Computed values

r2SCAN+rVV10 with HSE06 band edges gives F-43m ZnSe(110) on Fm-3m ThO2(110), fit 3 a VBO (ZnSe − ThO2) of 1.38 eV and a CBO (ZnSe − ThO2) of -2.31 eV.
r2SCAN+rVV10 with HSE06 band edges predicts that P-4m2 InGaP2(001) [zincblende (100)] on F-43m GaAs(100), fit 2 has a VBO (InGaP2 − GaAs) of -0.419 eV and a CBO (InGaP2 − GaAs) of 0.0556 eV. Experiment gives the interface of GaAs with In0.5Ga0.5P a conduction band offset of 0.12 eV (In0.5Ga0.5P's edge is the higher). Experiment gives the interface of In0.5Ga0.5P with GaAs a valence band offset of 0.24 eV (in size, capacitance profiling).
r2SCAN+rVV10 predicts that HgCdTe2(100) [P-4m2] [zincblende (110)] on BaS3(001) [P-421m] has a work per unit area to separate the interface into two free surfaces of 0.388 J/m2, a minimum interfacial distance of 2.67 Å and a potential step due to the interface dipole of 0.113 eV.
r2SCAN+rVV10 predicts that BN(110) [F-43m] on InTaO4(110) [P2/c] has a work per unit area to separate the interface into two free surfaces of 1.99 J/m2, a minimum interfacial distance of 1.50 Å and a potential step due to the interface dipole of 0.985 eV.
r2SCAN+rVV10 with HSE06 band edges gives P42/mnm FeF2(110) on Pn-3m SiC2N4(100) a VBO (FeF2 − SiC2N4) of 1.67 eV and a CBO (FeF2 − SiC2N4) of -0.184 eV.
DFT (r2SCAN) gives the PrPd2As2(105) surface (I4/mmm, tetragonal) a work function φ of 3.58 eV.
r2SCAN+rVV10 with HSE06 band edges gives PbS(100) [Fm-3m]/AlN(10-10) [P63mc] a VBO (PbS − AlN) of 1.99 eV and a CBO (PbS − AlN) of -3.21 eV.
DFT (r2SCAN) predicts that a film of Ru3Cr on amorphous ZrO2 (remark: a learned potential made the glass) has a Φm,vac (separated metal slab) of 4.41 eV and an unrelaxed W_sep of 2.40 J/m2.
r2SCAN+rVV10 gives Cu(100) [Fm-3m] on Bi12GeO20(100) [I23], lattice match 2 a minimum interfacial distance of 1.93 Å and a potential step due to the interface dipole of 0.502 eV.
r2SCAN+rVV10 gives Ag(100) [Fm-3m] on NaMgAs(001) [P4/nmm] a minimum interfacial distance of 2.68 Å and a potential step due to the interface dipole of 2.19 eV.
HSE06+SOC gives GaAs/In0.25Al0.75As on In0.25Al0.75As(110) a CBO (In0.25Al0.75As − GaAs) of 0.569 eV, a VBO (GaAs − In0.25Al0.75As) of 0.460 eV, a theoretical bandgap of GaAs of 0.909 eV and a theoretical bandgap of In0.25Al0.75As of 1.94 eV.
r2SCAN+rVV10 gives P63/mmc AlTi4N3(0001) on P63/mmc AuSn(10-11), fit 3 a work per unit area to separate the interface into two free surfaces of 3.38 J/m2, a minimum interfacial distance of 2.60 Å and a contact potential of 0.232 eV.
r2SCAN+rVV10 predicts that HfTe2(0001) [P-3m1] on Au(111) [Fm-3m], lattice match 2 has a work per unit area to separate the interface into two free surfaces of 0.742 J/m2, a minimum interfacial distance of 2.81 Å and a contact potential of -0.403 eV.
HSE06 with r2SCAN's spin-orbit shift predicts that Mo0.75W0.25S2 on WS2 has a theoretical bandgap of WS2 of 2.04 eV and a theoretical bandgap of Mo0.75W0.25S2 of 2.06 eV.
DFT (r2SCAN) gives Zr5Si3 on Si(001), with segregated Pt an interfacial energy per unit area (γ_int) of 0.539 J/m2.
r2SCAN+rVV10 gives NbAs2(20-1) [C2/m] on Xe(111) [Fm-3m], lattice match 3 (remark: this method failed a lab check: work of separation) a work per unit area to separate the interface into two free surfaces of 0.185 J/m2.
r2SCAN+rVV10 gives Fe(100) [Im-3m] on MgO(100) [Fm-3m] (remark: this method failed a lab check: work of separation) a work per unit area to separate the interface into two free surfaces of 2.01 J/m2.
r2SCAN+rVV10 gives Im-3m W(110) on P212121 As2O5(110) (remark: this method failed a lab check: work of separation) a work per unit area to separate the interface into two free surfaces of 2.54 J/m2.
hybrid DFT (HSE06) predicts that AlGeSe (R-3m, rhombohedral) has a theoretical band gap of 1.38 eV.
r2SCAN+rVV10 gives F-43m GaAs(111)B on P-3m1 CaCd2As2(0001) a work per unit area to separate the interface into two free surfaces of 1.20 J/m2, a minimum interfacial distance of 2.58 Å and a potential step due to the interface dipole of 0.882 eV.
r2SCAN+rVV10 predicts that Fm-3m Al(110) on Pm-3n V3Sb(110) has a work per unit area to separate the interface into two free surfaces of 4.57 J/m2, a minimum interfacial distance of 2.46 Å and a contact potential of 0.406 eV.
r2SCAN+rVV10 predicts that Li(110) [Im-3m] on Sr2Ru3O10(100) [C2/m] has a work per unit area to separate the interface into two free surfaces of 4.08 J/m2, a minimum interfacial distance of 1.70 Å and a contact potential of -0.911 eV.
r2SCAN+rVV10 gives Ca(110) [Fm-3m] on BeTe(110) [F-43m] a minimum interfacial distance of 2.88 Å and a potential step due to the interface dipole of -0.786 eV.
r2SCAN+rVV10 predicts that Im-3m Ta(110) on C2/m Ga2O3(100) has a minimum interfacial distance of 2.06 Å and a potential step due to the interface dipole of 0.870 eV.